{"compound": "In2Ga4P3Sb3", "space_group": "P3m1, No. 156", "system": "Al substituting for Ga (next to 3 P and 1 Sb), 25% Al doping", "method": "HSE12s+SOC", "calculated ε(lowest unoccupied) − ε(highest occupied) [eV]": 0.000}
{"compound": "In4GeS3", "space_group": "Pmmn", "system": "(001) surface, 8.5 Å film", "method": "HSE", "density of states within about 0.2 eV of the Fermi energy [states/eV per atom]": 0.141}
{"compound": "PuBr3", "space_group": "Cmcm, No. 63", "system": "Cd substituting for Pu, on 1 of 6 sublattice sites", "method": "HSE06+D3(BJ)", "total spin magnetic moment of the cell [μ_B]": 24, "maximum local spin moment [μ_B]": 4.757}
{"compound": "Ba3Au3Ag2", "space_group": "P21/m", "system": "Pd substituting for Ag, 1 in 8", "method": "GGA-PBEsol", "substitution energy [eV]": -0.32}
{"compound": "Au2AgInSb(11-20) surface", "space_group": "P3m1, No. 156", "system": "t_film = 8.6 Å", "method": "HSE", "calculated band-gap energy [eV]": 0.00}
{"compound": "alpha-V2O5", "system": "Br substituting for O (1-fold site), on 1 of 20 sublattice sites", "method": "GGA-PBEsol", "a-axis lattice constant [Å]": 3.559, "cell length b [Å]": 11.25, "lattice parameter c [Å]": 5.334, "mean separation between the doped site and its nearest neighbour (NN) [Å]": 2.243, "per-atom volume change ΔV/V_0 [%]": 19.98}
{"compound": "In4GaAs4Sb", "space_group": "Imm2", "system": "(010) surface, 8.6 Å film", "method": "HSE", "calculated E_g (direct) [eV]": 1.186}
{"compound": "ordered InP0.8Sb0.2", "system": "thin (010)-oriented layer, slab thickness ca. 11 Å, Miller indices {110} referred to the underlying cubic lattice", "method": "HSE", "ionization energy [eV]": 4.99}
{"compound": "GeTiTe3", "space_group": "R-3, No. 148", "method": "MS-PBEl", "remark": "doubtful: it includes the strain energy of another functional's geometry", "E_f [eV per atom]": -0.39}
{"compound": "Cu4Al3", "space_group": "R-3, No. 148", "system": "neutral Al-on-Cu antisite (next to 6 Al and 8 Cu), Cu-rich limit, 28-atom supercell", "method": "HSE", "remark": "doubtful: it includes the strain energy of another functional's geometry", "defect formation energy [eV]": 1.49}
{"compound": "MgPb4Se5", "space_group": "C2/m, No. 12", "system": "Ga substituting for Pb (site 1 of 2), on 1 of 12 sublattice sites", "method": "TASK", "maximum local spin moment [μ_B]": 0.360}
{"compound": "Ag8Cu", "space_group": "P-31m, No. 162", "method": "MEAM (force field)", "atomic volume [Å^3/atom]": 16.3}
{"compound": "RhPt2Zn3", "space_group": "P4/mmm", "system": "(101) surface, 11.4 Å film", "method": "GGA-PBEsol", "density of states within about 0.2 eV of the Fermi energy [states/eV per atom]": 0.373}
{"compound": "ordered CdSe0.75Te0.25(11-20) surface", "space_group": "R3m, No. 160", "system": "t_film = 10.9 Å", "method": "bond-order (force field)", "specific surface energy [J/m2]": 0.67}
{"compound": "CaPtZnAl2", "space_group": "I4mm, No. 107", "method": "GGA-PBEsol", "E_f [eV per atom]": -0.64}
{"compound": "Au4Si(001) surface", "space_group": "C222_1, No. 20", "system": "t_film = 7.8 Å", "method": "r²SCAN+SOC", "density of states within about 0.2 eV of the Fermi energy [states/eV per atom]": 0.326}
{"compound": "CoNi2Sn4", "space_group": "C2/m, No. 12", "method": "HSEsol+SOC", "calculated band-gap energy [eV]": 0.00}
{"compound": "Hf2CuIn", "space_group": "I4/mmm", "system": "(100) surface, 8.8 Å film", "method": "GGA-PBEsol", "work function Φ [eV]": 4.11}
{"compound": "MgAlGaSe2Te2", "space_group": "C2", "method": "PET-OMat-S+D3(BJ) (machine-learned potential)", "compression modulus [GPa]": 33}
{"compound": "A15 Ti3Pt", "system": "Ge substituting for Ti, on 1 of 24 sublattice sites", "method": "SOGGA", "remark": "doubtful: it includes the strain energy of another functional's geometry", "substitution energy [eV]": -0.33}
{"compound": "AgAuPdSn(110) surface", "space_group": "F-43m, No. 216", "system": "t_film = 18.4 Å", "method": "HISS", "work function Φ [eV]": 4.57}
{"compound": "YAu2In", "system": "thin (110)-oriented layer, ~7 Å thick, outermost Au replaced by Hg", "method": "r²SCAN", "calculated band-gap energy [eV]": 0.00}
{"compound": "TaNb4Fe", "space_group": "C2/m, No. 12", "method": "r²SCAN+rVV10", "density of states within about 0.4 eV of the Fermi energy [states/eV per atom]": 0.963, "spin polarisation in the vicinity of the Fermi level [%]": -2.21, "maximum local spin moment [μ_B]": 2.060}
{"compound": "InAl5N5P", "space_group": "Cm", "system": "neutral N vacancy (site 3 of 5), 36-atom cell, from the pure elements", "method": "HSE", "remark": "doubtful: it includes the strain energy of another functional's geometry", "defect formation energy [eV]": 4.78}